{"formula": "Nb grown pseudomorphically on Fe(100)", "xc": "RPBE", "remark": "the same calculation in r2SCAN+rVV10 missed its lab check on wetting", "energy change per atom on transferring metal from its unstrained bulk to monolayer 1 (negative when it wets) [eV]": 0.04, "film growth energy per atom for monolayer 2, referenced to the relaxed bulk metal [eV]": 0.17, "film growth energy per atom for monolayer 3, referenced to the relaxed bulk metal [eV]": 0.18, "change in surface energy on adding the first monolayer, relative to the bulk metal [J m⁻²]": 0.08, "average energy per atom to desorb the whole first monolayer as free atoms [eV]": 6.34, "E_buried − E_overlayer per film atom, for the first monolayer under the top substrate layer [eV]": 0.17}
{"formula": "zinc-blende GaSb", "sg": "F-43m", "case": "interstitial H, in its lowest form at each charge", "xc": "DD-r²SCAN", "remark": "not checked against measurements", "lowest diagonal component of the elastic dipole tensor in its principal axes, for charge state +1 and a Fermi level at the valence band edge (positive if it swells the crystal) [eV]": 4.5, "intermediate principal double-force moment of the defect (elastic dipole, positive = expansive), charge +1, Fermi level at the top of the valence band [eV]": 4.5, "highest principal component of the elastic dipole tensor, P_max (charge state +1, Fermi level at the valence band maximum, positive for expansion of the host) [eV]": 7.2}
{"formula": "amorphous ternary oxide containing indium and gallium in a mole ratio of 1 to 2", "case": "In atom (with a share of the trapped electrons; neighbours O at 2.21, 2.32 and 2.37 Å; H at 2.26 Å; nearest metal Ga at 3.14 Å; 2.02 Å from the defect) at an O vacancy holding one H (charge -1; as H on metal; the missing O was bonded to 1 In and 3 Ga; nearest metals In at 2.0 Å, Ga at 2.1 Å, Ga at 2.2 Å, Ga at 2.4 Å and Ga at 3.2 Å)", "xc": "HSE06 on r²SCAN geometries", "remark": "such values missed their lab check, which had only other elements; a learned potential made the glass; metals trap two of the electrons, and in HSE06 such forms are almost never as stable as charge +1", "¹¹⁵In quadrupole coupling C_Q (eQV_zz/h) [MHz]": -273, "ηQ": 0.40}
{"formula": "gaseous InH2Br", "case": "name: bromodihydridoindium", "xc": "ωB97M-V//ωB97X-D3(BJ)", "In 5p character of the excess-electron orbital in the relaxed anion [%]": 55, "In 5s character of the excess-electron orbital in the relaxed anion [%]": 20, "H 1s character of the excess-electron orbital in the relaxed anion [%]": 12, "Br 4p character of the excess-electron orbital in the relaxed anion [%]": 8, "contribution from outside the free atoms' occupied shells to the extra electron's orbital in the optimised anion [%]": 6, "r_rms of the extra electron's orbital in the relaxed anion [Å]": 2.1}